When the reaction AlI3* → Al vacancy + AlI3(g) at a top Al atom (originally bonded to 2 O and 2 F) on a-Al2O3 with an areal fluorine density of 7.2×10¹⁴ cm⁻² (A = 1.11 nm² per surface cell) is calculated with ωB97M-V//r2SCAN+rVV10 (remark: not checked against measurements; a state may be metastable; one patch of a glass that a learned potential made; the surface is metastable, as it has a lower form), the desorption energy of the etch product is 2.06 eV.

When Ga-site Fe in ZnInGaO4 (IGZO) in R3m (ordered configuration, charge state 0, spin S = 5/2) is calculated with DFT (PBEsol), the distance from Fe to O (the 3 nearest O) is 1.93 Å, the stretching force constant between Fe and O (the 3 nearest O) is 7.2 eV/Å², the distance from Fe to O (the 4th nearest O) is 1.99 Å, the stretching force constant between Fe and O (the 4th nearest O) is 3.9 eV/Å², the distance from Fe to O (the 5th nearest O) is 2.02 Å and the stretching force constant between Fe and O (the 5th nearest O) is 3.5 eV/Å².

When an O atom (neighbours In at 2.11 Å (which has 4 O), In at 2.11 Å (6 O), In at 2.12 Å (6 O); 2.83 Å from the defect) at an O vacancy holding one H (charge -1; as H on metal; the missing O was bonded to 2 In and 1 Ga; nearest metals In at 1.8 Å, In at 2.1 Å, Ga at 2.1 Å, In at 3.7 Å and Ga at 3.7 Å) in amorphous indium-gallium oxide (1:1 In:Ga) is calculated with HSE06 ΔSCF on r2SCAN geometries (remark: not checked against measurements; a learned potential made the glass; metals trap two of the electrons, and in HSE06 such forms are almost never as stable as charge +1; without the cell's charged background, about 0.2 eV higher per unit of positive charge), the core-level O 1s binding-energy shift (relative to its element's mean in the defect-free film) is -0.97 eV.

We ran r2SCAN+rVV10//PBE0-D3(BJ) on the gas-phase reaction Al(C2H5)F2 → AlHF2 + C2H4 (remark: the same calculation in ωB97M-V missed its lab check on main-group barriers) and found that its activation enthalpy at 298 K (one step) is 144.6 kJ/mol.

We ran DFT (r2SCAN) on Cl trapped at a vacancy of N in ZrN in Fm-3m (remark: not checked against measurements; the small cell strains the interstitial, raising its energy) and found that its log10 of the vacancies per host atom needed to trap half of the Cl (100 °C) is -74.0, its log10 of the vacancies per host atom needed to trap half of the Cl (400 °C) is -40.8 and its log10 of the vacancies per host atom needed to trap half of the Cl (800 °C) is -25.4.

We ran RPBE//rev-vdW-DF2 on the reaction NH3* → NH2* + H* on Rh(111) precovered with 2.0 CH2CHCH2 per nm² (1.01 nm² cell) (remark: not checked against measurements) and found that its reaction energy (each species adsorbed separately) is 0.20 eV.

We ran ωB97M-V//r2SCAN+rVV10 on the reaction O-H* + O-Hf(NEt2)3* → (O)2Hf(NEt2)2* + HNEt2 (later ligand exchange; following O-H* + Hf(NEt2)4 → O-Hf(NEt2)3* + HNEt2; the grafted Hf is bonded to one O of the surface) on amorphous SiO2 surface bearing 4.1 OH groups per nm² (lateral cell area of 1.45 nm²) (remark: not checked against measurements; may be largely strain; one patch of a glass that a learned potential made) and found that its reaction energy (to the separated products) is -0.07 eV, its reaction energy (to the adsorbed products, before desorption) is -0.76 eV and its desorption energy of the gaseous product is 0.69 eV.

When Al-site Ti in Al7BN8 in Cm (atomically ordered alloy, substitution at the 4b Wyckoff site, 4 neighbouring N atoms, average site–N distance 1.90 Å) is calculated with DD-RSH-CAM (remark: less sure for a partly filled d or f shell; a charge may not be stable; the carriers may be the host's own; this method missed its lab check), the transition level above valence band (-2/-4) is 5.78 eV and the transition level below conduction band (-2/-4) is 0.13 eV.

We ran ωB97M-V//ωB97X-D3(BJ) on dissociative electron attachment to gas-phase TaCl5(AsH3) producing TaCl5⁻ and AsH3 (remark: not checked against measurements; far from the other functionals) and found that its thermochemical threshold energy at 0 K is -2.27 eV.

When TiO2 (anatase, 8 f.u. cell, 1 Si in place of Ti) (film orientation: (001), biaxial strain: +2%, space group: P-42m, axes: ideal anatase cell with a ≤ b) is calculated with PBEsol on r2SCAN+rVV10 geometries (remark: not checked against measurements), the mean Born effective charge of O along a is -3.03 e, the mean Born effective charge of O along b is -3.03 e and the mean Born effective charge of O along c is -2.77 e.

When a Ga atom (bonded to 5 O; 3.39 Å from the defect) at an O vacancy (charge 0; the missing O was bonded to 1 Ga and 3 Zn; nearest metals Zn at 1.5 Å, Ga at 1.6 Å, Zn at 2.2 Å, Zn at 2.6 Å and Zn at 2.8 Å) in amorphous oxide with a metal composition of In:Ga:Zn = 1:1:4 is calculated with HSE06 on r2SCAN geometries (remark: such values missed their lab check; a learned potential made the glass; includes a lasting rearrangement of the glass), the quadrupole coupling C_Q of ⁷¹Ga is -20.4 MHz.

We ran r2SCAN + defect scattering theory on a substitutional Ta atom in Al (aluminium) in Fm-3m and found that its residual resistivity in the dilute limit is 7.50 μΩ cm per at.%.

We ran r2SCAN-D4//ωB97X-D3(BJ) on the gas-phase electron-impact dissociative ionization e + TaCl2(NH2) → TaCl2⁺ + NH2 + 2e (remark: not checked against measurements; a ground state's spin is unsure) and found that its thermochemical threshold energy at 0 K is 12.08 eV.

When a surface Hf atom (bonded to 6 O, and to O of the adsorbate; 1.8 Å below the adsorbate-free surface's top heavy atom; one of 2 alike) beside the adsorbed product of the step OH* + CF3COOH → O2CCF3* + H2O on hydroxylated monoclinic HfO2 (-111) facet with 2.3 terminal OH and 2.3 μ-OH groups per nm² (θ = 0.76 nm⁻²) is calculated with r2SCAN+rVV10 (remark: the product may have lower forms), the shortest bond length Hf-O is 2.06 Å, the longest bond length Hf-O is 2.26 Å and the bond length Hf-O (to the adsorbate) is 2.24 Å.

We ran r2SCAN+rVV10 on one CH4 molecule in Si4O5N2 in the amorphous state (bottleneck in one glass cell, saddle-point geometry, ring composition 6 Si + 1 N + 5 O, center-to-nearest-atom distance 2.07 Å in the unperturbed host, shortest contact r(H···O) = 1.82 Å) (remark: a learned potential made the glass) and found that its Bader charge of the molecule is 0.00 e, its longest bond length in the molecule is 1.097 Å, its largest displacement of an atom of the glass is 0.41 Å and its strain energy of the glass is 1.23 eV.

When a freestanding (001)-oriented antipolar Pbca ZrO2 thin film with a thickness of 6 cation layers (indexing cell 10.1 × 5.3 × 5.1 Å, biaxial strain: +3%, adsorbates: none) is calculated with one-shot HSE06 on r2SCAN+rVV10 orbitals and geometries (remark: not checked against measurements; the k-mesh can miss a band edge), the electron affinity (from the bulk band edge, mean of both faces) is 3.53 eV.